Calculated properties

Calculations on an isolated V adatom on single-layer WSe₂ with r²SCAN+rVV10 yield a d_min(adatom–Se) at the saddle point of the lowest-energy hopping path of 2.55 Å, an adatom z coordinate at the saddle point of the easiest hop, with the clean surface's topmost atom at z = 0 of 1.91 Å, a Bader charge at the saddle point for the most favorable hop of 0.55 e and an unsigned Hirshfeld spin moment of the adatom in the transition state for the easiest hop of 3.98 μB.